formula & space group & case & method & remark & result \\
\hline
ZrP2O6F2 & P-3m1, #164 & holes & HSE06 with spin–orbit coupling & - & S at carrier concentration 1e+18 cm⁻³ and T = 300 K 646 μV K⁻¹; S at carrier concentration 1e+19 cm⁻³ and T = 300 K 448 μV K⁻¹; S at carrier concentration 1e+20 cm⁻³ and T = 300 K 253 μV K⁻¹; S at carrier concentration 1e+21 cm⁻³ and T = 300 K 74 μV K⁻¹ \\
ordered CuBSe0.5S1.5 & C2, #5 & CB electrons & HSE06 with spin–orbit coupling & - & S at carrier concentration 1e+18 cm⁻³ and T = 300 K -383 μV K⁻¹; S at carrier concentration 1e+19 cm⁻³ and T = 300 K -194 μV K⁻¹; S at carrier concentration 1e+20 cm⁻³ and T = 300 K -69 μV K⁻¹; S at carrier concentration 1e+21 cm⁻³ and T = 300 K -33 μV K⁻¹ \\
Cu2WTe4 & I-42m, #121 & holes & r2SCAN with spin–orbit coupling & The undoped crystal's own electrons and holes change the coefficient by 10 μV/K or more up to 10¹⁸ per cm³ at 600 K and up to 10¹⁹ at 900 K, and the second set's often at heavier doping and lower temperature too. Those values hang on the gap, and on giving electrons and holes the same relaxation time. r2SCAN usually makes a gap too narrow. HSE06 gives these bands a gap of 0.95 eV & S at carrier concentration 1e+18 cm⁻³ and T = 300 K 484 μV K⁻¹; S at carrier concentration 1e+19 cm⁻³ and T = 300 K 292 μV K⁻¹; S at carrier concentration 1e+20 cm⁻³ and T = 300 K 131 μV K⁻¹; S at carrier concentration 1e+21 cm⁻³ and T = 300 K 39 μV K⁻¹ \\
BaSi7N10 & Pc, #7 & CB electrons & HSE06 with spin–orbit coupling & - & S at carrier concentration 1e+18 cm⁻³ and T = 300 K -473 μV K⁻¹; S at carrier concentration 1e+19 cm⁻³ and T = 300 K -278 μV K⁻¹; S at carrier concentration 1e+20 cm⁻³ and T = 300 K -107 μV K⁻¹; S at carrier concentration 1e+21 cm⁻³ and T = 300 K -20 μV K⁻¹ \\
CoAuS2 & P63/mmc & electrons & HSE06 with spin–orbit coupling & - & S at carrier concentration 1e+18 cm⁻³ and T = 300 K -616 μV K⁻¹; S at carrier concentration 1e+19 cm⁻³ and T = 300 K -419 μV K⁻¹; S at carrier concentration 1e+20 cm⁻³ and T = 300 K -233 μV K⁻¹; S at carrier concentration 1e+21 cm⁻³ and T = 300 K -91 μV K⁻¹ \\
kermesite (antimony oxysulfide) & - & holes & HSE06 with spin–orbit coupling & - & S at carrier concentration 1e+18 cm⁻³ and T = 300 K 563 μV K⁻¹; S at carrier concentration 1e+19 cm⁻³ and T = 300 K 365 μV K⁻¹; S at carrier concentration 1e+20 cm⁻³ and T = 300 K 170 μV K⁻¹; S at carrier concentration 1e+21 cm⁻³ and T = 300 K 25 μV K⁻¹ \\
Ba(OH)2 & P21/c & electrons & HSE06 with spin–orbit coupling & - & S at carrier concentration 1e+18 cm⁻³ and T = 300 K -383 μV K⁻¹; S at carrier concentration 1e+19 cm⁻³ and T = 300 K -194 μV K⁻¹; S at carrier concentration 1e+20 cm⁻³ and T = 300 K -59 μV K⁻¹ \\
PtCr2O8 & C2/m, #12 & holes & HSE06 with spin–orbit coupling & - & S at carrier concentration 1e+18 cm⁻³ and T = 300 K 700 μV K⁻¹; S at carrier concentration 1e+19 cm⁻³ and T = 300 K 501 μV K⁻¹; S at carrier concentration 1e+20 cm⁻³ and T = 300 K 303 μV K⁻¹; S at carrier concentration 1e+21 cm⁻³ and T = 300 K 113 μV K⁻¹ \\
BaCuScTe3 & Cmcm & electrons & r2SCAN with spin–orbit coupling & The undoped crystal's own electrons and holes change the coefficient by 10 μV/K or more up to 10¹⁸ per cm³ at 300 K, up to 10¹⁹ at 600 K and up to 10²⁰ at 900 K, and the second set's often at heavier doping and lower temperature too. Those values, of which some even have their sign reversed, hang on the gap, and on giving electrons and holes the same relaxation time. r2SCAN usually makes a gap too narrow. HSE06 gives these bands a gap of 0.60 eV & S at carrier concentration 1e+18 cm⁻³ and T = 300 K -432 μV K⁻¹; S at carrier concentration 1e+19 cm⁻³ and T = 300 K -250 μV K⁻¹; S at carrier concentration 1e+20 cm⁻³ and T = 300 K -93 μV K⁻¹; S at carrier concentration 1e+21 cm⁻³ and T = 300 K -29 μV K⁻¹ \\
KNaTeO3·3H2O & P31c & electrons & r2SCAN with spin–orbit coupling & - & S at carrier concentration 1e+18 cm⁻³ and T = 300 K -646 μV K⁻¹; S at carrier concentration 1e+19 cm⁻³ and T = 300 K -448 μV K⁻¹; S at carrier concentration 1e+20 cm⁻³ and T = 300 K -253 μV K⁻¹; S at carrier concentration 1e+21 cm⁻³ and T = 300 K -81 μV K⁻¹ \\
YInSe2 & R-3m & electrons & r2SCAN with spin–orbit coupling & The undoped crystal's own electrons and holes change the coefficient by 10 μV/K or more up to 10¹⁸ per cm³ at 900 K, and the second set's often at heavier doping and lower temperature too. Those values hang on the gap, and on giving electrons and holes the same relaxation time. r2SCAN usually makes a gap too narrow. HSE06 gives these bands a gap of 1.15 eV & S at carrier concentration 1e+18 cm⁻³ and T = 300 K -635 μV K⁻¹; S at carrier concentration 1e+19 cm⁻³ and T = 300 K -437 μV K⁻¹; S at carrier concentration 1e+20 cm⁻³ and T = 300 K -243 μV K⁻¹; S at carrier concentration 1e+21 cm⁻³ and T = 300 K -81 μV K⁻¹ \\
BaYSe2F & P4/mmm & holes & HSE06 with spin–orbit coupling & - & S at carrier concentration 1e+18 cm⁻³ and T = 300 K 424 μV K⁻¹; S at carrier concentration 1e+19 cm⁻³ and T = 300 K 232 μV K⁻¹; S at carrier concentration 1e+20 cm⁻³ and T = 300 K 84 μV K⁻¹; S at carrier concentration 1e+21 cm⁻³ and T = 300 K 50 μV K⁻¹ \\
ordered Hg0.5Cd0.5S & P3m1, #156 & CB electrons & r2SCAN with spin–orbit coupling & The undoped crystal's own electrons and holes change the coefficient by 10 μV/K or more up to 10¹⁸ per cm³ at 900 K, and the second set's often at heavier doping and lower temperature too. Those values hang on the gap, and on giving electrons and holes the same relaxation time. r2SCAN usually makes a gap too narrow. HSE06 gives these bands a gap of 1.17 eV & S at carrier concentration 1e+18 cm⁻³ and T = 300 K -185 μV K⁻¹; S at carrier concentration 1e+19 cm⁻³ and T = 300 K -61 μV K⁻¹ \\
Ba5SrO6 & C2/m & holes & r2SCAN with spin–orbit coupling & - & S at carrier concentration 1e+18 cm⁻³ and T = 300 K 669 μV K⁻¹; S at carrier concentration 1e+19 cm⁻³ and T = 300 K 472 μV K⁻¹; S at carrier concentration 1e+20 cm⁻³ and T = 300 K 284 μV K⁻¹; S at carrier concentration 1e+21 cm⁻³ and T = 300 K 129 μV K⁻¹ \\
MgMo2O7 & P21/c & holes & r2SCAN with spin–orbit coupling & The holes are so heavy that they may hop rather than move in bands, which the calculation assumes & S at carrier concentration 1e+18 cm⁻³ and T = 300 K 780 μV K⁻¹; S at carrier concentration 1e+19 cm⁻³ and T = 300 K 582 μV K⁻¹; S at carrier concentration 1e+20 cm⁻³ and T = 300 K 383 μV K⁻¹; S at carrier concentration 1e+21 cm⁻³ and T = 300 K 183 μV K⁻¹ \\
InAsS3 & Cmc21, #36 & holes & r2SCAN with spin–orbit coupling & The undoped crystal's own electrons and holes change the coefficient by 10 μV/K or more up to 10¹⁸ per cm³ at 900 K, and the second set's often at heavier doping and lower temperature too. Those values hang on the gap, and on giving electrons and holes the same relaxation time. r2SCAN usually makes a gap too narrow. HSE06 gives these bands a gap of 1.48 eV & S at carrier concentration 1e+18 cm⁻³ and T = 300 K 580 μV K⁻¹; S at carrier concentration 1e+19 cm⁻³ and T = 300 K 383 μV K⁻¹; S at carrier concentration 1e+20 cm⁻³ and T = 300 K 196 μV K⁻¹; S at carrier concentration 1e+21 cm⁻³ and T = 300 K 68 μV K⁻¹ \\
lanthanum dioxymonocyanamide (La2O2(CN2)) & P-3m1, #164 & holes & HSE06 with spin–orbit coupling & - & S at carrier concentration 1e+18 cm⁻³ and T = 300 K 812 μV K⁻¹; S at carrier concentration 1e+19 cm⁻³ and T = 300 K 613 μV K⁻¹; S at carrier concentration 1e+20 cm⁻³ and T = 300 K 415 μV K⁻¹; S at carrier concentration 1e+21 cm⁻³ and T = 300 K 218 μV K⁻¹ \\
fergusonite LuNbO4 & C2/c & electrons & HSE06 with spin–orbit coupling & - & S at carrier concentration 1e+18 cm⁻³ and T = 300 K -681 μV K⁻¹; S at carrier concentration 1e+19 cm⁻³ and T = 300 K -483 μV K⁻¹; S at carrier concentration 1e+20 cm⁻³ and T = 300 K -291 μV K⁻¹; S at carrier concentration 1e+21 cm⁻³ and T = 300 K -135 μV K⁻¹ \\
calcium indate (CaIn2O4) & Fd-3m, #227 & CB electrons & r2SCAN with spin–orbit coupling & - & S at carrier concentration 1e+18 cm⁻³ and T = 300 K -347 μV K⁻¹; S at carrier concentration 1e+19 cm⁻³ and T = 300 K -163 μV K⁻¹; S at carrier concentration 1e+20 cm⁻³ and T = 300 K -45 μV K⁻¹ \\
AgMgGaTe3 & Cm, #8 & holes & r2SCAN with spin–orbit coupling & The undoped crystal's own electrons and holes change the coefficient by 10 μV/K or more up to 10¹⁸ per cm³ at 600 K and up to 10¹⁹ at 900 K, and the second set's often at heavier doping and lower temperature too. Those values, of which some even have their sign reversed, hang on the gap, and on giving electrons and holes the same relaxation time. r2SCAN usually makes a gap too narrow. HSE06 gives these bands a gap of 0.97 eV & S at carrier concentration 1e+18 cm⁻³ and T = 300 K 511 μV K⁻¹; S at carrier concentration 1e+19 cm⁻³ and T = 300 K 318 μV K⁻¹; S at carrier concentration 1e+20 cm⁻³ and T = 300 K 143 μV K⁻¹; S at carrier concentration 1e+21 cm⁻³ and T = 300 K 25 μV K⁻¹ \\
beta-hafnium oxide phosphate & - & CB electrons & r2SCAN with spin–orbit coupling & - & S at carrier concentration 1e+18 cm⁻³ and T = 300 K -690 μV K⁻¹; S at carrier concentration 1e+19 cm⁻³ and T = 300 K -492 μV K⁻¹; S at carrier concentration 1e+20 cm⁻³ and T = 300 K -294 μV K⁻¹; S at carrier concentration 1e+21 cm⁻³ and T = 300 K -104 μV K⁻¹ \\
PtAsP & P213 & holes & HSE06 with spin–orbit coupling & - & S at carrier concentration 1e+18 cm⁻³ and T = 300 K 492 μV K⁻¹; S at carrier concentration 1e+19 cm⁻³ and T = 300 K 299 μV K⁻¹; S at carrier concentration 1e+20 cm⁻³ and T = 300 K 140 μV K⁻¹; S at carrier concentration 1e+21 cm⁻³ and T = 300 K 40 μV K⁻¹ \\
K3Nb3O6(BO3)2 & P31m, #157 & CB electrons & r2SCAN with spin–orbit coupling & - & S at carrier concentration 1e+18 cm⁻³ and T = 300 K -467 μV K⁻¹; S at carrier concentration 1e+19 cm⁻³ and T = 300 K -273 μV K⁻¹; S at carrier concentration 1e+20 cm⁻³ and T = 300 K -113 μV K⁻¹; S at carrier concentration 1e+21 cm⁻³ and T = 300 K -40 μV K⁻¹ \\
Ag2CdSnSeS3 & Cm, #8 & holes & HSE06 with spin–orbit coupling & - & S at carrier concentration 1e+18 cm⁻³ and T = 300 K 496 μV K⁻¹; S at carrier concentration 1e+19 cm⁻³ and T = 300 K 302 μV K⁻¹; S at carrier concentration 1e+20 cm⁻³ and T = 300 K 142 μV K⁻¹; S at carrier concentration 1e+21 cm⁻³ and T = 300 K 74 μV K⁻¹ \\